* LiMg₄RhF₁₂ (#4): DFT-r2SCAN incompressibility 77 GPa
* PaPt₅Si (#123): DFT-r2SCAN average volume per atom 16.9 Å^3/atom
* Ti₃CO₃ (#11): DFT-r2SCAN incompressibility 167 GPa
* LaYO₂(CN₂) (#11): r²SCAN+rVV10 heat of formation -2.40 eV/atom